Computed values

| Formula | Symmetry | Theory | Result |
|---|---|---|---|
| triclinic Cr4O3F9 | P1, No. 1 | HSE06 | sizes of the largest moments within atomic spheres (Cr) 2.38 μB; sizes of the largest moments within atomic spheres (O) 0.48 μB |
| RbKCl2F2 | I4mm | HSE06 | calculated band gap 4.48 eV |